Calculated properties

Q: What does DFT-PBEsol give for MnReAu2Ga4 in C2/m, monoclinic?
A: The mean density of states in a window of roughly ±0.4 eV centred on EF is 0.447 states/eV per atom, the spin polarization near the Fermi level is -13.79 %, the max. atomic spin moment ms is 3.073 μB and the MnAuGa2–ReAuGa2 mixing energy (Pmma endmembers as reference) is -19.70 meV per atom.

Q: What does DFT-r2SCAN give for a neutral Ni vacancy (next to 8 Ni and 4 Sb) in CoNi6Sb in P4/mmm (32-atom cell)?
A: The mean density of states in a window of roughly ±0.4 eV centred on EF is 0.884 states/eV per atom, the spin polarization near the Fermi level is -58.73 %, the net spin magnetization integrated over the cell is 19.61 μB and the max. atomic spin moment ms is 2.070 μB.